Computed values

With DFT (PBEsol), we obtain for MgIr2CoC (space group P4/mmm, tetragonal) a ΔEf of -0.06 eV per atom.